gaseous GaCl3(SMe2) (name: trichloro(dimethyl sulfide)gallium) was studied in binary-encounter-Bethe (BEB) theory on Hartree-Fock orbitals with an ωB97M-V threshold (remark: not checked against measurements), where its electron-impact TICS at 12 eV equals 0.205 Å², its electron-impact TICS at 15 eV equals 2.37 Å², its electron-impact TICS at 20 eV equals 7.03 Å², its electron-impact TICS at 30 eV equals 13.6 Å², its electron-impact TICS at 50 eV equals 19.1 Å² and its electron-impact TICS at 70 eV equals 20.2 Å².

Within binary-encounter-Bethe (BEB) theory on Hartree-Fock orbitals with an ωB97M-V threshold, gaseous CrCl4 (name: chromium tetrachloride) (remark: not checked against measurements; its ionization threshold is unsure; Hartree-Fock's electronic state may differ from DFT's) is found to have an electron-impact TICS at 12 eV of 0.466 Å², an electron-impact TICS at 15 eV of 1.87 Å², an electron-impact TICS at 20 eV of 5.60 Å², an electron-impact TICS at 30 eV of 10.4 Å², an electron-impact TICS at 50 eV of 14.4 Å² and an electron-impact TICS at 70 eV of 15.2 Å².

Within binary-encounter-Bethe (BEB) theory on Hartree-Fock orbitals with an ωB97M-V threshold, gaseous CHCl2Br (name: bromodichloromethane) (remark: not checked against measurements) is found to have an electron-impact TICS at 12 eV of 0.195 Å², an electron-impact TICS at 15 eV of 1.64 Å², an electron-impact TICS at 20 eV of 4.43 Å², an electron-impact TICS at 30 eV of 8.28 Å², an electron-impact TICS at 50 eV of 11.4 Å² and an electron-impact TICS at 70 eV of 11.9 Å².

Within binary-encounter-Bethe (BEB) theory on Hartree-Fock orbitals with an ωB97M-V threshold, gaseous ZrCl3(OSiH3) (name: trichloro(siloxo)zirconium) (remark: not checked against measurements; Hartree-Fock's electronic state may differ from DFT's) is found to have an electron-impact TICS at 12 eV of 0.0385 Å², an electron-impact TICS at 15 eV of 1.47 Å², an electron-impact TICS at 20 eV of 5.75 Å², an electron-impact TICS at 30 eV of 11.6 Å², an electron-impact TICS at 50 eV of 16.2 Å² and an electron-impact TICS at 70 eV of 17.2 Å².

gaseous RhClBr (name: bromochlororhodium) was studied in binary-encounter-Bethe (BEB) theory on Hartree-Fock orbitals with an ωB97M-V threshold (remark: not checked against measurements; Hartree-Fock's electronic state may differ from DFT's), where its electron-impact TICS at 12 eV equals 0.566 Å², its electron-impact TICS at 15 eV equals 2.28 Å², its electron-impact TICS at 20 eV equals 5.08 Å², its electron-impact TICS at 30 eV equals 8.62 Å², its electron-impact TICS at 50 eV equals 11.3 Å² and its electron-impact TICS at 70 eV equals 11.7 Å².

Within binary-encounter-Bethe (BEB) theory on Hartree-Fock orbitals with an ωB97M-V threshold, gaseous MoOCl4 (name: tetrachlorooxomolybdenum) (remark: not checked against measurements; Hartree-Fock's electronic state may differ from DFT's) is found to have an electron-impact TICS at 12 eV of 0.0980 Å², an electron-impact TICS at 15 eV of 1.27 Å², an electron-impact TICS at 20 eV of 4.96 Å², an electron-impact TICS at 30 eV of 10.4 Å², an electron-impact TICS at 50 eV of 15.0 Å² and an electron-impact TICS at 70 eV of 16.1 Å².

gaseous ZrH3(SH) (name: trihydrido(sulfanyl)zirconium) was studied in binary-encounter-Bethe (BEB) theory on Hartree-Fock orbitals with an ωB97M-V threshold (remark: not checked against measurements; Hartree-Fock's electronic state may differ from DFT's), where its electron-impact TICS at 12 eV equals 0.303 Å², its electron-impact TICS at 15 eV equals 2.04 Å², its electron-impact TICS at 20 eV equals 4.73 Å², its electron-impact TICS at 30 eV equals 7.72 Å², its electron-impact TICS at 50 eV equals 9.56 Å² and its electron-impact TICS at 70 eV equals 9.69 Å².

gaseous AsH2(OH) (name: hydroxyarsine) was studied in binary-encounter-Bethe (BEB) theory on Hartree-Fock orbitals with an ωB97M-V threshold (remark: not checked against measurements), where its electron-impact TICS at 12 eV equals 0.259 Å², its electron-impact TICS at 15 eV equals 0.943 Å², its electron-impact TICS at 20 eV equals 2.31 Å², its electron-impact TICS at 30 eV equals 4.26 Å², its electron-impact TICS at 50 eV equals 5.78 Å² and its electron-impact TICS at 70 eV equals 6.09 Å².

gaseous PhNO2 (name: nitrobenzene) was studied in binary-encounter-Bethe (BEB) theory on Hartree-Fock orbitals with an ωB97M-V threshold (remark: not checked against measurements), where its electron-impact TICS at 12 eV equals 0.505 Å², its electron-impact TICS at 15 eV equals 1.59 Å², its electron-impact TICS at 20 eV equals 4.20 Å², its electron-impact TICS at 30 eV equals 8.90 Å², its electron-impact TICS at 50 eV equals 13.5 Å² and its electron-impact TICS at 70 eV equals 14.9 Å².

Within binary-encounter-Bethe (BEB) theory on Hartree-Fock orbitals with an ωB97M-V threshold, gaseous TiCl3(NSi2H6) (name: trichloro(disilylamido)titanium) (remark: not checked against measurements; Hartree-Fock's electronic state may differ from DFT's) is found to have an electron-impact TICS at 12 eV of 0.211 Å², an electron-impact TICS at 15 eV of 1.86 Å², an electron-impact TICS at 20 eV of 7.09 Å², an electron-impact TICS at 30 eV of 14.3 Å², an electron-impact TICS at 50 eV of 19.8 Å² and an electron-impact TICS at 70 eV of 20.9 Å².

Within binary-encounter-Bethe (BEB) theory on Hartree-Fock orbitals with an ωB97M-V threshold, gaseous AlCl3(SMe2) (name: trichloro(dimethyl sulfide)aluminium) (remark: not checked against measurements) is found to have an electron-impact TICS at 12 eV of 0.204 Å², an electron-impact TICS at 15 eV of 2.35 Å², an electron-impact TICS at 20 eV of 7.17 Å², an electron-impact TICS at 30 eV of 13.9 Å², an electron-impact TICS at 50 eV of 19.4 Å² and an electron-impact TICS at 70 eV of 20.3 Å².

gaseous GeF(NH2) (name: amidofluorogermanium) was studied in binary-encounter-Bethe (BEB) theory on Hartree-Fock orbitals with an ωB97M-V threshold (remark: not checked against measurements), where its electron-impact TICS at 12 eV equals 0.268 Å², its electron-impact TICS at 15 eV equals 0.931 Å², its electron-impact TICS at 20 eV equals 2.14 Å², its electron-impact TICS at 30 eV equals 4.17 Å², its electron-impact TICS at 50 eV equals 5.92 Å² and its electron-impact TICS at 70 eV equals 6.39 Å².

Within binary-encounter-Bethe (BEB) theory on Hartree-Fock orbitals with an ωB97M-V threshold, gaseous HfCl4(NHMe2) (name: tetrachloro(dimethylamine)hafnium) (remark: not checked against measurements; Hartree-Fock's electronic state may differ from DFT's) is found to have an electron-impact TICS at 12 eV of 0.283 Å², an electron-impact TICS at 15 eV of 2.39 Å², an electron-impact TICS at 20 eV of 7.87 Å², an electron-impact TICS at 30 eV of 15.5 Å², an electron-impact TICS at 50 eV of 21.7 Å² and an electron-impact TICS at 70 eV of 23.1 Å².

gaseous Ni(O2CH)2 (name: bis(formato)nickel) was studied in binary-encounter-Bethe (BEB) theory on Hartree-Fock orbitals with an ωB97M-V threshold (remark: not checked against measurements; Hartree-Fock's electronic state may differ from DFT's; a ground state's spin is unsure), where its electron-impact TICS at 12 eV equals 0.115 Å², its electron-impact TICS at 15 eV equals 0.701 Å², its electron-impact TICS at 20 eV equals 2.31 Å², its electron-impact TICS at 30 eV equals 5.57 Å², its electron-impact TICS at 50 eV equals 9.07 Å² and its electron-impact TICS at 70 eV equals 10.5 Å².

gaseous SnF4(NHMe2) (name: (dimethylamine)tetrafluorotin) was studied in binary-encounter-Bethe (BEB) theory on Hartree-Fock orbitals with an ωB97M-V threshold (remark: not checked against measurements), where its electron-impact TICS at 12 eV equals 0.00800 Å², its electron-impact TICS at 15 eV equals 0.219 Å², its electron-impact TICS at 20 eV equals 1.88 Å², its electron-impact TICS at 30 eV equals 6.23 Å², its electron-impact TICS at 50 eV equals 10.8 Å² and its electron-impact TICS at 70 eV equals 12.6 Å².

gaseous SbOBr (name: bromooxoantimony) was studied in binary-encounter-Bethe (BEB) theory on Hartree-Fock orbitals with an ωB97M-V threshold (remark: not checked against measurements), where its electron-impact TICS at 12 eV equals 0.370 Å², its electron-impact TICS at 15 eV equals 1.71 Å², its electron-impact TICS at 20 eV equals 3.94 Å², its electron-impact TICS at 30 eV equals 6.79 Å², its electron-impact TICS at 50 eV equals 8.91 Å² and its electron-impact TICS at 70 eV equals 9.24 Å².